DFT results

HISS+SOC run on HfRu2B2 (I4/mmm) (remark: doubtful: this method may have relaxed the cell to another structure than the given one; without LO-TO splitting) finished: highest zone-center phonon frequency = 582 cm-1